DFT results

Formula; Symmetry; Theory; Cell volume per atom [Å³ per atom]
Y11Pd4Al9; Cmmm, no. 65; DFT (r2SCAN); 22.6
ScHf5N5; C2/m; DFT (r2SCAN); 12.6
AlS; P6_3/mmc, no. 194; HSE06+D3; 20.9
Ca2ZnP2; Cmc2_1, no. 36; r²SCAN+rVV10; 21.7